H_i in amorphous InGaZnO$_4$ with a low mass density of 5.24 g/cm³, mean over sites
functional: HISS
remark: a learned potential made the glass; not checked against measurements; some of its traps are shallow in r2SCAN, and may ionise in a larger cell
reaction energy ΔE for converting the hydride to OH beside two trapped electrons in the -1 charge state: -0.48 eV